Computed values

Calculations on Cs4RbAuO2S (P4/mmm) with AM05 (remark: doubtful) yield a hole mass (harmonic mean over directions) of 1.593 m_e.
Calculations on trigonal ordered SnZrS₃.₅Se₀.₅ (P3m1) with rev-vdW-DF2 yield a hole mass (harmonic mean over directions) of 0.307 m_e and a median energy of the optical transitions of 4.050 eV.
With DFT-r2SCAN, we obtain for 2H-gallium(III) phosphide a hole mass (harmonic mean over directions) of 0.283 m_e. As measured, GaP (sphalerite, F-43m) has a hole mass of 0.67 m_e.
Calculations on orthorhombic Pb₂SrSe₃ (Immm) with DFT-PBEsol yield a hole mass (harmonic mean over directions) of 0.230 m_e, a shear modulus (Hill average) of 27.29 GPa, a Young's modulus (Hill average) of 69.46 GPa, a Poisson's ratio (Hill average) of 0.273 and a longitudinal speed of sound in a polycrystal of 3.518 km/s.
Calculations on K4InBrCl4 (Cm) (-1.2% biaxial strain in the (001) plane) with DFT-PBEsol yield a hole mass (harmonic mean over directions) of 0.818 m_e, an energy relative to the unstrained cell of 1.369 meV/atom and a mean in-plane stress, positive in tension of -0.441 GPa.
Calculations on rhombohedral CdPb₄Se₅ (R3̄m) with DFT-PBEsol (remark: doubtful: the gap is so narrow that the bands may be inverted) yield a hole mass (harmonic mean over directions) of 0.166 m_e.
Calculations on trigonal V₂MnPbK₂O₈ (P3̄m1) with N12 (remark: doubtful) yield a hole mass (harmonic mean over directions) of 6.851 m_e.
With mTASK, we obtain for rhombohedral Ge₃H₁₂AlN (R3m) a hole mass (harmonic mean over directions) of 2.393 m_e.
Calculations on IAtCl2 (P-1) with rVV10 (remark: doubtful: the gap is so narrow that the bands may be inverted) yield a hole mass (harmonic mean over directions) of 0.594 m_e.
With rSCAN, we obtain for tetragonal CdCu₂SiSe₄ (I4̄2m) a hole mass (harmonic mean over directions) of 0.322 m_e.
Calculations on orthorhombic elemental selenium (Se) (C222₁) with TASK yield a hole mass (harmonic mean over directions) of 0.892 m_e. Experiment gives Se (trigonal, P3121) a hole mass of 1.4 m_e (density-of-states).
Calculations on B8 beryllium selenide with HLE16 yield a hole mass (harmonic mean over directions) of 0.418 m_e.
Calculations on monoclinic orthophosphoric acid (H₃PO₄) (Cm) with HSE06+D3 (remark: doubtful) yield a hole mass (harmonic mean over directions) of 4.248 m_e.
Calculations on As4S2TeSeCl4 (Cm) with GLLB-SC yield a hole mass (harmonic mean over directions) of 1.734 m_e.
Calculations on triclinic CsSe₃ (P1̄) (at the lattice parameters of CsS₃) with DFT-PBEsol yield a hole mass (harmonic mean over directions) of 1.190 m_e.
With r²SCAN+D3(BJ)-ATM, we obtain for triclinic C₃H₆N₈ (P1̄) (remark: doubtful) a hole mass (harmonic mean over directions) of 2.823 m_e.
With DFT (LDA), we obtain for monoclinic PbIn₂Cl₂Br₂ (C2/m) a hole mass (harmonic mean over directions) of 0.654 m_e.
With TASK, we obtain for tetragonal AgSbF₄ (P4/mmm) a hole mass (harmonic mean over directions) of 1.682 m_e and a median energy of the optical transitions of 9.081 eV.
Calculations on orthorhombic cadmium zirconate (CdZrO₃) (Pnma) with optB88-vdW (remark: doubtful) yield a hole mass (harmonic mean over directions) of 4.580 m_e.
Calculations on orthorhombic VTlF₈ (Amm2) with DFT-PBEsol (remark: doubtful) yield a hole mass (harmonic mean over directions) of 0.882 m_e.
With EV93, we obtain for trigonal GeSb₄S₇ (P3̄m1) (-0.75% (0001) biaxial strain) a hole mass (harmonic mean over directions) of 0.510 m_e.
With DFT-PBEsol, we obtain for triclinic AuScLu₂O₆ (P1̄) a hole mass (harmonic mean over directions) of 1.653 m_e.
Calculations on orthorhombic yttrium monoaluminate (YAlO₃) (Pnma) (+3% biaxial strain parallel to (100), zero out-of-plane strain) with LAK yield a hole mass (harmonic mean over directions) of 1.063 m_e.
Calculations on hexagonal PtSrO₃ (P6₃22) with DFT-PBEsol yield a hole mass (harmonic mean over directions) of 2.106 m_e, a shear modulus (Hill average) of 42.29 GPa, a Young's modulus (Hill average) of 111.0 GPa, an elastic constant C11 of 121.3 GPa and an elastic constant C12 of 68.35 GPa.